Calculated properties

With HSE06, we obtain for CuPSe (space group Pbcn, no. 60) a theoretical lowest direct bandgap of 1.62 eV and a theoretical electronic band gap Eg with SOC included of 1.42 eV.